First-principles data

formula  theory  remark  thermochemical threshold Eth(0 K) [eV]
the gas-phase dissociative electron attachment e⁻ + GaMe(OAc) → Ga(OAc)⁻ + CH3  r2SCAN-D4//ωB97X-D3(BJ)  not checked against measurements  0.95
gas-phase dissociative electron attachment e⁻ + Ti(OMe)3(SMe) → Ti(OMe)2(SMe)⁻ + OCH3  PBE0-D3(BJ)//ωB97X-D3(BJ)  not checked against measurements  3.39
dissociative ionization of gaseous MoF5(NCO) to MoF5⁺ + NCO + 2e⁻ by electron impact  PBE0-D3(BJ)//ωB97X-D3(BJ)  not checked against measurements  12.53
the gas-phase ion-pair formation e⁻ + SiH3(NHMe) → SiH3⁻ + NHMe⁺ (rearranged) + e⁻  CCSD(T)//ωB97X-D3(BJ)  not checked against measurements  8.66